First-principles data

| Crystal | Space group | System | Functional | Remark | Result |
|---|---|---|---|---|---|
| hexagonal CaAuAs | P-6m2, #187 | uniaxial [1-100] strain of -1.2% | MS-PBEl | - | density of states within about 0.2 eV of the Fermi level 0.258 states/eV per atom; mean Fermi velocity 4.780 10⁵ m/s; energy relative to the unstrained cell 1.058 meV/atom; uniaxial stress, positive in tension -1.268 GPa |
| RbAg3Cl6 | Cmmm | - | OFR2 | - | density of states within about 0.2 eV of the Fermi level 0.387 states/eV per atom |
| cubic AgRu | Pm-3m, #221 | - | PBEsol | - | density of states within about 0.2 eV of the Fermi level 1.444 states/eV per atom; mean Fermi velocity 3.748 10⁵ m/s; energy relative to the P4/mmm structure 223.4 meV/atom |
| trigonal TaNb2S3Se3 | P3m1, #156 | - | r²SCAN+SOC | - | density of states within about 0.2 eV of the Fermi level 0.606 states/eV per atom |
| trigonal V2TiSi2C5 | P3m1, #156 | biaxially strained by -0.5% in the (0001) plane | r2SCAN | doubtful: the average over energy may be far from the value at the Fermi level itself, and can even change the other way | density of states within about 0.2 eV of the Fermi level 0.402 states/eV per atom |
| Nb8Ti | I4/mmm | -3.6% biaxial strain in the (100) plane | r²SCAN-L | - | density of states within about 0.2 eV of the Fermi level 1.527 states/eV per atom |
| monoclinic Pb2CoWO6 | C2/m, #12 | - | PBEsol | - | density of states within about 0.2 eV of the Fermi level 0.482 states/eV per atom; spin polarisation near the Fermi level -99.93 %; largest spin moment on one atom 2.589 μB |
| IrNiSi4 | R-3m | - | WC | - | density of states within about 0.2 eV of the Fermi level 0.223 states/eV per atom |
| monoclinic Ti4C2SnPb | P2/m, #10 | - | LDA | - | density of states within about 0.2 eV of the Fermi level 0.615 states/eV per atom |
| tetragonal Mo3C2 | P4/mbm, #127 | in the unit cell of Mo3B2 | mBEEF | - | density of states within about 0.2 eV of the Fermi level 0.730 states/eV per atom |
| Co4Pd5In | P4/mmm | - | HSE06 | doubtful: the cell isn't fully relaxed | density of states within about 0.2 eV of the Fermi level 0.325 states/eV per atom; spin polarisation near the Fermi level -38.42 %; largest spin moment on one atom 2.480 μB |
| orthorhombic NiGe | - | [100]–[001] shear strain: +3.6% | SOGGA11 | - | density of states within about 0.2 eV of the Fermi level 0.328 states/eV per atom |
| tetragonal NbW6Al | P4/mmm, #123 | - | LDA | - | density of states within about 0.2 eV of the Fermi level 0.757 states/eV per atom |
| cubic Cr7Ge | Pm-3, #200 | +2% biaxial (111) strain at constant perpendicular cell length | mBEEF | - | density of states within about 0.2 eV of the Fermi level 0.783 states/eV per atom |
| tetragonal Ba2In7Sn | P-4m2, #115 | 2 GPa | LDA | doubtful | density of states within about 0.2 eV of the Fermi level 0.277 states/eV per atom |
| Zn2La | Fd-3m | on the lattice of Zn2Gd | PBEsol | doubtful: the average over energy may be far from the value at the Fermi level itself, and can even change the other way | density of states within about 0.2 eV of the Fermi level 0.432 states/eV per atom |
| cubic Hf3Sn | Pm-3m, #221 | - | LDA+U | - | density of states within about 0.2 eV of the Fermi level 0.988 states/eV per atom; mean Fermi velocity 3.246 10⁵ m/s |
| tetragonal Co4Ru5 | I4/mmm, #139 | [110] axis strained by +2%, remaining dimensions unchanged | LDA | - | density of states within about 0.2 eV of the Fermi level 1.282 states/eV per atom |
| TaRh5 | Cmmm | +1% biaxial strain in the (010) plane, other dimensions held | r2SCAN | - | density of states within about 0.2 eV of the Fermi level 0.761 states/eV per atom; mean in-plane stress, positive in tension 5.901 GPa |
| rhombohedral BaIrRh2In4 | R-3m, #166 | biaxially strained by +4.5% in the (11-20) plane | PBEsol | - | density of states within about 0.2 eV of the Fermi level 0.566 states/eV per atom; energy relative to the unstrained cell 32.47 meV/atom; mean in-plane stress, positive in tension 4.641 GPa |
| tetragonal CrV2ZnN | P4/mmm, #123 | in the unit cell of CrFe2ZnN | AM05 | - | density of states within about 0.2 eV of the Fermi level 1.232 states/eV per atom; largest spin moment on one atom 0.000 μB |
| IrCo5 | P-62m | - | r2SCAN | - | density of states within about 0.2 eV of the Fermi level 0.751 states/eV per atom; spin polarisation near the Fermi level -65.19 %; largest spin moment on one atom 1.925 μB |
| rhombohedral PdPt2Si4 | R-3m, #166 | biaxially strained by -2.4% in the (0001) plane | HSE06 | - | density of states within about 0.2 eV of the Fermi level 0.255 states/eV per atom |
| Ru7Rh2Ni | P3m1 | -3% biaxial strain in the (0001) plane | MS-B86bl | - | density of states within about 0.2 eV of the Fermi level 0.913 states/eV per atom |